At the ωB97M-V//ωB97X-D3(BJ) level, the process e⁻ + W(CO)$_{4}$(N$_{2}$) → W(CO)$_{4}$⁻ + N$_{2}$ (DEA, gas phase) (remark: not checked against measurements) shows a thermochemical threshold at 0 K of -0.90 eV.
According to scalar-relativistic r2SCAN, an isolated pair of neutral Ne and Ta atoms (lowest electronic state found, the interaction energy over the bare nuclei's repulsion) (remark: not checked against measurements; lacks spin-orbit coupling, which matters here) has a screening function φ(1.4 Å) of 0.00177, a screening function φ(1.5 Å) of 0.00122, a screening function φ(1.6 Å) of 0.000843, a screening function φ(1.8 Å) of 0.000390, a screening function φ(2 Å) of 0.000190 and a screening function φ(2.2 Å) of 0.000103.
According to ωB97M-V//r2SCAN+rVV10, the reaction Si* + F* + CH3OH(g) → Si(OCH3)* + HF(g) at a top Si atom (originally bonded to 3 O and 1 F) on amorphous SiO$_{2}$ with 4.1 F/nm² (1.45 nm² supercell) (remark: not checked against measurements; one patch of a glass that a learned potential made) has a reaction energy of ligand uptake of 0.27 eV.
At the RPBE level, Cu substituting for Co at the Σ5 (310)[001] symmetric tilt grain boundary in fluorite CoSi2 (one solute atom per 0.89 nm²) (remark: not checked against measurements; the host has moments that may be an artifact; the fracture surfaces are metastable) shows a change in Griffith work of interfacial separation per solute atom (Rice-Wang, negative if embrittling), solute kept at the site where cleavage finds it of -0.49 eV.
According to RPBE on rescaled PBEsol geometries, the (332) face of titanium nitride TiN [Fm$\bar{3}$m, #225] (unreconstructed stepped surface with N-terminated (111) terraces, edge termination favoured by PBEsol at midpoint chemical potentials, minimum coordination number 3 (on N), N-deficient by 0.67 atoms per period vs. bulk and terraces) (remark: not checked against measurements; a single point with large forces left, so relaxing it would change the energy) has a surface energy γ (chemical potentials midway between the pure elements' limits) of 2.69 J m⁻².
According to DFT (r2SCAN), P on the Ge site complexed with the Si vacancy in zinc-blende SiGe (chemically ordered alloy, most stable configuration at every charge state) (remark: one charge would lose its carrier to a band; not checked against measurements) has a (+/0) donor level above the valence band of -0.01 eV, a pressure coefficient of ε(+1/0) − E$_{V}$ of -19 meV/GPa and a pressure derivative of the (+1/0) level depth below the conduction-band minimum of 1 meV/GPa.
At the ωB97M-V//ωB97X-D3(BJ) level, the gas-phase dissociative electron attachment e⁻ + SnCl3(NMe2) → SnCl3⁻ + NMe2 (remark: not checked against measurements) shows a thermochemical threshold at 0 K of -1.61 eV.
According to DFT (PBEsol), amorphous Co65Al35 (melt-quenched, begun with parallel moments) (remark: one sample is partly crystalline; a learned potential made the glass) has an approximate cobalt share of the summed partial densities of states at the Fermi energy of 99 % and an approximate aluminum share of the summed partial densities of states at the Fermi energy of 1 %.
According to HSE06 on r2SCAN geometries, selenium-doped GaAs (F-43m) with a dopant concentration of 8.1×10²⁰ atoms/cm³ (3.7% of the arsenic replaced) (neutral dopants arranged periodically, fixed undoped r2SCAN cell, without spin-orbit interaction) (remark: this method missed its lab check; the sampled k-points may miss some valleys) has an upward shift of the absorption onset energy (pristine host, same electron density, uniform neutralising background) of 0.783 eV, an electron optical effective mass (undoped host, same electron concentration, jellium background) of 0.202 m₀ and an unscreened ω$_{p}$ of the jellium-compensated pristine host at equal electron concentration of 2.36 eV.
According to PBEsol + Landauer transport, Ti at the (10$\bar{1}$3)[1$\bar{2}$10] symmetric tilt grain boundary in hcp Ru (substitutional (Ru replaced), solute loading 2.25 atoms per nm²) (remark: the same calculation in r2SCAN missed its lab check on pure metals' clean boundaries; may not be converged) has a Δγ$_{GB}$ (specific resistance change from the clean GB) of 0.117 fΩ m², an areal resistance of 0.437 fΩ m², a mean probability of electron backscattering at the interface of 43.3 % and an area-normalised Landauer conductance, G/A of 0.9911 ×10¹⁵ S/m².
According to optB86b-vdW, a 4-layer stack of BN in Ab Bc Ca Ac stacking (site letters run upward through the stack, cations lowercase and anions uppercase) (remark: not checked against measurements) has an E$_{VBM}$ − E$_{vac}$ (top side) of -5.718 eV and a conduction band minimum relative to the top vacuum level of -1.694 eV.
At the HSE06+rVV10 on r2SCAN+rVV10 geometries level, Cu adatom on free-standing N-doped monovacancy graphene, with the 3 atoms around the C vacancy replaced by N (remark: the same calculation in r2SCAN+rVV10 missed its lab check) shows an E$_{sheet}$ + E$_{free}$ atom − E$_{sheet}$+atom at the most stable site of 3.37 eV, a transition-state energy relative to the isolated atom, for passage through the sheet of -2.10 eV, an energy change from an adatom on the pristine sheet to the most stable site of -3.12 eV and a transition-state energy for passing through the sheet, relative to an adatom on the pristine sheet of -1.85 eV.
At the HSE06-D3(BJ)//r2SCAN+rVV10 with a CCSD(T) cluster correction level, the etch step (*Si)3SiCl + HF(g) → (*Si)3SiF + HCl(g) (HF replacing Cl) on Si(111) with a monolayer of Cl (one on each outermost Si atom) (cell area 1.15 nm²) (remark: r2SCAN+rVV10 missed its lab check on barriers; a higher saddle may lie on the way) shows an energy barrier from the adsorbed reactants to the transition state of 1.77 eV, a TS energy relative to isolated reactants of 1.65 eV and an E$_{a}$,rev (from adsorbed products) of 1.97 eV.
At the r2SCAN+rVV10//rev-vdW-DF2 level, the reaction Mo((CH3)3CN)2(N(CH3)2)2* → Mo((CH3)3CN)(N(CH3)2)2* + (CH3)3CN* on Mo(110) precovered with 9.1 H per nm² (supercell area of 1.75 nm²) (remark: the same calculation in rev-vdW-DF2 missed its lab check on clean surfaces' barriers) shows an activation energy from the adsorbed reactant of 0.60 eV, a transition-state energy relative to the gas-phase reactant of -4.20 eV and a ΔE$_{TS}$ relative to the clean surface (gas-phase reference for both) of 0.61 eV.
At the PBE0-D3(BJ)//ωB97X-D3(BJ) level, the gas-phase dissociative ionization e⁻ + TeMe(SH) → TeMe + SH⁺ + 2 e⁻ (remark: not checked against measurements) shows a thermochemical threshold at 0 K of 12.60 eV.
According to TASK on r2SCAN geometries, Ga-substituted ZnO (P63mc, Zn-site dopant fraction 1.39%, dopant density 5.9×10²⁰ cm⁻³) (neutral dopants arranged periodically, fixed undoped r2SCAN cell, without spin-orbit interaction) (remark: not checked against measurements) has a Fermi level relative to the conduction band minimum of 0.789 eV.
At the transition-state theory on HSE06-D3(BJ)//r2SCAN+rVV10 level, the reaction O-H* + Hf(OtBu)4 → O-Hf(OtBu)3* + tBuOH (Hf(OtBu)4 = tetrakis(tert-butoxo)hafnium) at a full inhibitor layer of acetylacetone (enol) (bound by Hacac + OH* → C5H7O2* + H2O; 3.3 per nm²), less one molecule per cell, on a-HfO$_{2}$ (6.7 OH/nm²) (at a gas pressure of 10 Pa, in a 1.19 nm² simulation cell) (remark: not checked against measurements; a surface atom is drawn up, over an unknown barrier; an unconfirmed saddle; crowded by its periodic images; one patch of a glass that a learned potential made; with estimated vibrations) shows an Arrhenius activation energy for reaction from the adsorbed state (250 °C) of 1.93 eV and a log10 of the rate constant from the adsorbed state in s⁻¹ at 250 °C of -9.8.
At the ωB97M-V//ωB97X-D3(BJ) level, the gas-phase dissociation MnBr(CO)4⁻ → Mn(CO)4⁻ + Br (remark: not checked against measurements; far from the other functionals; the double hybrid and the other functionals disagree) shows a 0 K dissociation energy of 3.67 eV.
At the B2GP-PLYP-D3(BJ)//ωB97X-D3(BJ) level, the gas-phase ion-pair formation e⁻ + MoH3 → MoH2⁺ (rearranged) + H⁻ + e⁻ (remark: not checked against measurements) shows a thermochemical threshold at 0 K of 8.82 eV.
At the DD-PBE0 on HSE06 geometries level, a H interstitial complexed with a native N interstitial in 2H-AlN (charge -1, spin 1/2, about Cs symmetry, nucleus: Al with 4 N at 1.76 to 1.92 Å, 1.76 Å from the atom with the most spin) (remark: this charge is never the stable one) shows a net spin within the atom's Voronoi cell of 0.000 electrons.
At the optB88-vdW//r2SCAN+rVV10 level, the reaction O-H* + hexyne → O-(hexyne·H)* (hexyne = 3-hexyne) on Cu native-oxide surrogate, Cu$_{2}$O(100) with 5.6 bridging OH per square nanometer (surface cell area 1.43 nm²) (remark: r2SCAN+rVV10 missed its lab check on barriers; a lower path may exist) shows an E$_{a}$ from the adsorbed state of 1.41 eV and an E$_{TS}$ relative to the separated reactants of 0.60 eV.
At the transition-state theory on optB88-vdW//r2SCAN+rVV10 level, the reaction [C2H3O2]* + MoOCl4 → Cl* + [C2H3O2]MoOCl3* at a full inhibitor layer of acetic acid (bound by AcOH + OH* → C2H3O2* + H2O; 5.4 per nm²) on a-Al$_{2}$O$_{3}$ (7.2 OH/nm²) (at a gas pressure of 10 Pa, in a 1.11 nm² simulation cell) (remark: not checked against measurements; an unconfirmed saddle; one patch of a glass that a learned potential made; other bonds change too; the product can fall back, so it assumes a further step that takes 1 s; the reference layer relaxed to a lower form; the slab has a lower form; with estimated vibrations) shows a log10 of the net turnover frequency in s⁻¹ at 250 °C, neglecting competing reactions of -17.1, a log10 of the net turnover frequency in s⁻¹ at 400 °C, neglecting competing reactions of -16.3 and a log10 of the net turnover frequency in s⁻¹ at 550 °C, neglecting competing reactions of -15.8.
According to DFT (r2SCAN), an In atom (bonded to 6 O; 3.02 Å from the defect) at interstitial H (charge -1; as H on metal; nearest metals Ga at 1.5 Å, Ga at 3.0 Å, In at 3.0 Å, Ga at 3.1 Å and Ga at 3.2 Å) in amorphous In-Ga-O with In:Ga = 3:1 (remark: such values missed their lab check, which had only other elements; a learned potential made the glass; usually not the lowest form at this charge) has an indium-115 quadrupolar coupling C_Q of -213 MHz and an asymmetry parameter η of the electric field gradient tensor of 0.59.
At the HSE06 at r2SCAN's lattice level, Hf on the Si site complexed with Mg on the Si site in β-Si$_{3}$N$_{4}$ (charge 0, C1 symmetry, local vibrational mode: the highest of 4, mostly of atoms other than the defect's Mg) shows a harmonic wavenumber of 1212 1/cm.
According to DFT (r2SCAN), a missing As atom near the interface of Al$_{2}$O$_{3}$ on In$_{0.5}$Ga$_{0.5}$As(001) terminated by cations (7.9 Å into the In0.5Ga0.5As from interface 2, the lower cation-terminated (001) face of In0.5Ga0.5As against Al2O3, at a site bonded to 2 Ga + 2 In, Fermi level at the VBM of In0.5Ga0.5As, against grey As) (remark: one site in one model; the defect moves or rebonds away from this site; not converged with the cell's size; not checked against measurements) has an E$_{f}$ (q = -3) of 4.88 eV.
According to RPBE, Cl on Al's site in Ni2Al3 [P-3m1] (the 1a Al site) (remark: not checked against measurements) has a ΔE$_{f}$ relative to the most stable Cl site (Ni-rich limit set by E$_{f}$ = 0 for a native defect) of 0.69 eV, a ΔE$_{f}$ relative to the most stable Cl site (Al-rich limit set by E$_{f}$ = 0 for a native defect) of 2.18 eV and a formation energy relative to the most stable Cl site, at the midpoint of the chemical potential range of 1.43 eV.
According to DFT (r2SCAN), an O atom (bonded to 3 Ga; 1.61 Å from the defect) at an O vacancy holding two H (charge +2; as one H on metal and a hydroxyl; the missing O was bonded to 3 Ga; nearest metals Ga at 1.8 Å, Ga at 1.9 Å, Ga at 2.2 Å, Ga at 2.8 Å and Ga at 2.9 Å) in amorphous Ga2O3 (remark: such values missed their lab check; a learned potential made the glass) has a ¹⁷O quadrupole coupling C_Q (eQV_zz/h) of -4.39 MHz and an asymmetry parameter η of the electric field gradient tensor of 0.75.
According to r2SCAN+rVV10, one Sb atom on free-standing single-layer 1H-MoS$_{2}$ with 3 vacant S columns around one ring (as adsorbed) (remark: this method missed its lab check) has a distance from the sheet's mid-plane of 2.11 Å.
According to HSE06 on r2SCAN geometries, an In atom (bonded to 6 O at 2.02 to 2.64 Å) in amorphous multicomponent oxide with In, Ga and Zn cations in a mole ratio of 1:1:2 (defect-free, melt-quenched sample 5) (remark: such values missed their lab check, which had only other elements; a learned potential made the glass) has an indium-115 quadrupolar coupling C_Q of -306 MHz.
According to DFT (PBEsol), Sc-Ta co-doped m-HfO$_{2}$ (P21/c), 6.25 cat% Sc and 6.25 cat% Ta (zero pressure, one Hf$_{28}$Sc$_{2}$Ta$_{2}$O$_{64}$ SQS) has a direction-averaged clamped-strain static permittivity of 18.8, a minimum principal value of the static relative permittivity tensor at fixed strain of 15.3, an intermediate principal value of the clamped static dielectric tensor of 19.5 and a maximum principal value of the clamped static dielectric tensor (constant strain) of 21.6.
At the r2SCAN ΔSCF on r2SCAN+rVV10 geometries level, a surface W atom (bonded to H and 10 W, and to C and Al of the adsorbate; 0.2 Å above the adsorbate-free surface's top heavy atom) beside the adsorbed product of the step AlMe3 → AlMe2* + Me* on bare W(110) (coverage 0.88 per nm²) (remark: its lab check passed, but had no case like this; the product may have lower forms) shows a W 4f7/2 binding energy (referenced to the Fermi level, calibrated to one measured line) of 31.47 eV, a ΔBE(W 4f7/2) vs. the substrate peak of 0.08 eV, an initial-state component of the W 4f7/2 binding energy shift with respect to the substrate line of 0.24 eV and a final-state contribution to the W 4f7/2 core-level shift relative to the substrate peak of -0.16 eV.
According to PBEsol on r2SCAN+rVV10 geometries, a Pca2_1 ZrO$_{2}$ (011) slab in vacuum (12 cation layers) (bulk polarization along c, pristine surfaces, named by the polarization of the unrelaxed slab) (remark: not checked against measurements) has an E$_{rel}$ of the parent crystal (reference: bulk monoclinic P21/c) of 52.3 meV per cation.